First-principles data

FrAmF6 in R-3 | r2SCAN | heat of formation: -3.14 eV atom⁻¹
Na2HoIO6 in P2_1/c | HSE06 (remark: 4f levels left out) | calculated min. direct gap: 4.67 eV | calculated E_gap with SO coupling: 4.66 eV | calculated min. direct gap (incl. SOC): 4.67 eV
K2Zn2BiSb in P-6m2 | r²SCAN+rVV10 | heat of formation: -0.43 eV atom⁻¹
HfZrZn2Al in Amm2 | r2SCAN | volume-normalised absorption cross-section of a small spherical particle in water over 400–700 nm: 15 μm²/μm³ | volume-normalised absorption cross-section of a small spherical particle in water over 700–1350 nm: 5.3 μm²/μm³